First-principles data

Crystal, Symmetry, Case, Theory, Result
Ag2BaSb2, I4/mmm, -, r2SCAN+rVV10, cell volume per atom 27.2 Å3/atom
Hf3H2F10, P-1, -, DFT (r2SCAN), cell volume per atom 11.8 Å3/atom
Pd3Ga, Pm-3m, "wavelength: 633, thickness: 10", DFT (r2SCAN), mean absorption cross section per unit volume of a small sphere in water at wavelengths from 700 to 1350 nm 5.0 μm² per μm³; avg. imaginary dielectric constant from band-to-band transitions (800–2500 nm) 25.2
AsPSe3, R3, -, DFT (r2SCAN), magnetic moment 0.00 Bohr magnetons per atom
PdSrH3, Pm-3m, -, DFT (r2SCAN), volumetric mass density 5.86 g/cm³; N(EF) 0.13 per eV per atom
AlLiNa2F6, Pna2_1, -, r2SCAN+rVV10, calculated minimum direct band gap 7.87 eV
BeNaF3, C2/c, -, "r2SCAN, of the electrons alone, at long wavelengths", birefringence δ 0.006; refractive index (RI) 1.352
Sn4PbCs, P6/mmm, -, r2SCAN+rVV10, E_f -0.12 eV per atom